Crystal, Symmetry, Functional, Shear modulus [GPa], Young's modulus [GPa]
YOsIr, "Amm2, no. 38", r²SCAN, 74, 200